At the DFT (PBEsol) level, a slab cut parallel to the (001) plane of AgMnSnTe3 (≈9-Å-thick layer with the outermost Te substituted by S, indices in the ordered crystal's lattice basis) shows a nearest-neighbor distance averaged over all atoms of 2.678 Å, a vertical distance between the top and bottom atoms of 7.088 Å and a separation between a replacement atom and the closest atom in the rest of the thin film of 2.497 Å.
At the DFT (r2SCAN) level, the BaIrRhSn2 (100) surface in I-4m2, #119 (t_film = 8.9 Å) shows a nearest-neighbor distance averaged over all atoms of 2.741 Å, a film thickness (nucleus to nucleus) of 7.486 Å and a min. internuclear distance of 2.538 Å.